Simulation summary

DFT-r2SCAN gives hexagonal TaCoRu in P63/mmc a g(E_F) of 0.61 per eV per atom.
DFT-r2SCAN predicts that rhombohedral Sc2ZrS in R3m has a g(E_F) of 0.79 per eV per atom.